DFT results

We ran DFT (r2SCAN) on YNiZn [Pmma] and found that its bare plasma frequency ωpl is 3.49 eV, its r.m.s. Fermi speed is 3.65 ×10⁵ m/s, its ρλ is 15.9 ×10⁻¹⁶ Ω m², its min. plasma freq. is 2.66 eV, its ωp,max is 4.18 eV and its resistivity × MFP along the best axis is 10.8 ×10⁻¹⁶ Ω m².
We ran DFT (r2SCAN) on Mo6Fe3RhN2 [P2_1] and found that its bare plasma frequency ωpl is 1.61 eV, its r.m.s. Fermi speed is 1.35 ×10⁵ m/s, its ρλ is 27.8 ×10⁻¹⁶ Ω m², its min. plasma freq. is 1.55 eV, its ωp,max is 1.68 eV and its resistivity × MFP along the best axis is 25.8 ×10⁻¹⁶ Ω m².
We ran DFT (r2SCAN) on Ca3Mg4Zn4 [Immm] and found that its bare plasma frequency ωpl is 4.92 eV, its r.m.s. Fermi speed is 6.14 ×10⁵ m/s, its ρλ is 13.6 ×10⁻¹⁶ Ω m², its min. plasma freq. is 3.96 eV, its ωp,max is 5.54 eV and its resistivity × MFP along the best axis is 11.2 ×10⁻¹⁶ Ω m².
We ran DFT (r2SCAN) on Y2NiPtC [P4/mmm] and found that its bare plasma frequency ωpl is 4.17 eV, its r.m.s. Fermi speed is 5.04 ×10⁵ m/s, its ρλ is 15.2 ×10⁻¹⁶ Ω m², its min. plasma freq. is 3.59 eV, its ωp,max is 5.13 eV and its resistivity × MFP along the best axis is 9.54 ×10⁻¹⁶ Ω m².